Computed values

* ZrTiS4 (space group Pmmn): PBE (remark: doubtful) V/N 25.9 Å³/atom
* CrPO5 (space group P4/n, no. 85): PBEsol (remark: doubtful) directional harmonic mean hole mass ⟨1/m_h*⟩⁻¹ 6.161 m_0
* KMnH3 (space group Pm-3m), on the lattice of RbMnH3: r2SCAN maximum local spin moment 4.301 Bohr magnetons
* PdNiAg2 (space group Pmmm), +0.8% biaxial strain in the (010) plane: RPBE magnetic moment 0.12 μ_B/atom